Calculated properties

formula & space group & method & net magnetic moment [μB per atom] \\
\hline
BaMn3(P2O7)2 & P2_1/c, #14 & r2SCAN+U & 0.23 \\